the third transition state of the Ta-O bond rupture mechanism in the wet etching of Ta2O5 by aqueous HF2⁻ (cluster model TaO(OH)2-OTaO(OH)2) (1 further explicit water, etchant at 1 mol/L, a path on which the metal first binds the new group; at this point: Ta-O breaks) was studied in ωB97M-V/SMD//B3LYP-D4, where its Ta-O WBO (bond to leaving group) equals 0.04, its intrinsic atomic orbital (IAO) charge on the Ta center equals 2.00 e and its IAO partial charge of the leaving oxygen atom equals -0.81 e.